{"formula": "orthorhombic Ca2Zn2S3O", "sg": "Pmm2, No. 25", "xc": "PBEsol", "remark": "doubtful: the cell and its end members may not have kept one structure", "ΔH_mix relative to CaZnO2 (Pmmn) and CaZnS2 (Pmmn) [meV/atom]": 99.77}
{"formula": "tetragonal TiSiC2(100)", "sg": "P-4m2, No. 115", "case": "film 14.3 angstroms in thickness", "xc": "HSE06", "electron affinity [eV]": 3.54}
{"formula": "monoclinic ordered YNiAl0.5Ga1.5", "sg": "Cm, No. 8", "xc": "r2SCAN", "bulk modulus K [GPa]": 99}
{"formula": "Ca5Ag4Zn", "case": "film with its surfaces parallel to the (101) planes, thickness ≈ 7 Å, indexed as {510} in the underlying cubic cell, Li substituted for the outermost Ag", "xc": "HSE06", "electronic DOS in a window of about ±0.2 eV centered on the Fermi energy [states/eV per atom]": 0.611}
{"formula": "cubic Ca3FeO4", "sg": "Pm-3m, No. 221", "xc": "PBEsol+DMFT", "long-time d-shell moment in the paramagnet (maximum over sites) [μ_B]": 3.890, "largest instantaneous d-shell moment m_inst [μ_B]": 3.905}
{"formula": "Ge3Si", "sg": "R3m", "case": "neutral Ge vacancy (site 4 of 6), 72-atom cell", "xc": "HSE06", "calculated widest band gap in the vicinity of the Fermi level [eV]": 0.508}
{"formula": "tetragonal AgIn4", "sg": "I4/mmm, No. 139", "case": "neutral point defect Va(Ag), supercell of 25 atoms", "xc": "r2SCAN", "average outward movement of the atoms coordinating the defect site [Å]": -0.064, "largest atomic shift in the host crystal [Å]": 0.164}
{"formula": "monoclinic KTcO3(001)", "sg": "P21/m, No. 11", "case": "film 19.6 angstroms in thickness", "xc": "HSE06", "ionization energy [eV]": 4.67}
{"formula": "U2Fe2Sn", "sg": "P4/mbm", "case": "(100) surface, 7.2 Å film", "xc": "r2SCAN", "remark": "doubtful", "total magnetic moment per atom [μB per atom]": 0.46}
{"formula": "Ru2Co2NiSi10", "case": "film with its surfaces parallel to the (110) planes, about 9 Å thick, orientation given in the ordered crystal's axes, with iridium in place of the outermost cobalt", "xc": "PBEsol", "electronic DOS in a window of about ±0.2 eV centered on the Fermi energy [states/eV per atom]": 0.342}
{"formula": "tetragonal Ta3Te2", "sg": "I4/mmm, No. 139", "case": "2D sheet, 1 monolayer", "xc": "r2SCAN+D3(BJ)", "calculated band-gap energy [eV]": 0.00}
{"formula": "MnCo3", "sg": "P-6m2", "case": "(11-20) surface, 3.7 Å film", "xc": "PBEsol", "remark": "doubtful: the cells may differ in a second way, such as a distortion that only some of them made, so their differences needn't come from the stated change", "highest spin moment of any atom [μ_B]": 3.771}
{"formula": "trigonal Ba2SnTe3(11-20)", "sg": "P-3m1, No. 164", "case": "film 4.8 angstroms in thickness", "xc": "r2SCAN", "ionization energy [eV]": 4.22}
{"formula": "trigonal RbTlS(11-20)", "sg": "P3m1, No. 156", "case": "film 4.3 angstroms in thickness", "xc": "r2SCAN", "electron affinity [eV]": 1.56}
{"formula": "monoclinic ordered Sn0.2Ge0.8Te(010)", "sg": "Cm, No. 8", "case": "film 8.4 angstroms in thickness", "xc": "PBEsol", "electron affinity [eV]": 4.09}
{"formula": "W3Al", "sg": "Pm-3n", "case": "In substituting for Al, 1 in 8", "xc": "BEEF-vdW", "electronic DOS in a window of about ±0.4 eV centered on the Fermi energy [states/eV per atom]": 0.399}
{"formula": "tetragonal YMnSiN(100)", "sg": "P4/nmm, No. 129", "case": "film 5.4 angstroms in thickness", "xc": "r2SCAN", "total magnetic moment per atom [μB per atom]": 0.60}
{"formula": "triclinic Sr3PtSn3", "sg": "P-1, No. 2", "case": "point defect Al(Sn) (next to 1 Pt and 1 Sn), 1 out of 12", "xc": "PET-MAD-S 1.6 (machine-learned potential)", "ΔE_sub [eV]": 0.84}
{"formula": "BaGaAlTe4", "case": "film with its surfaces parallel to the (100) planes, ≈8-Å-thick layer, indices in the ordered crystal's lattice basis", "xc": "HSE06", "calculated band-gap energy [eV]": 2.35}
{"formula": "orthorhombic Ba4AsBr5", "sg": "Immm, No. 71", "xc": "MACE-MPA-0+D3(BJ) (machine-learned potential)", "remark": "without LO-TO splitting", "ω_max(Γ) [cm^-1]": 139}
{"formula": "orthorhombic Ca2SiTeSe3", "sg": "Amm2, No. 38", "xc": "PET-OMat-S (machine-learned potential)", "θD from the mean sound velocity [K]": 246.9}
{"formula": "tetragonal TiTa2(110)", "sg": "I4/mmm, No. 139", "case": "film 13.9 angstroms in thickness", "xc": "PBEsol+SOC", "γ_surf [J m-2]": 2.34}
{"formula": "CdZn4Te5", "sg": "Cm", "case": "(010) surface, 6.5 Å film", "xc": "sX-LDA", "ionization energy [eV]": 5.86}
{"formula": "FeCr2S4", "sg": "C2/m", "case": "(001) surface, 15.3 Å film", "xc": "r2SCAN", "electronic DOS in a window of about ±0.2 eV centered on the Fermi energy [states/eV per atom]": 0.313, "degree of spin polarisation around EF [%]": 61.37, "highest spin moment of any atom [μ_B]": 3.235}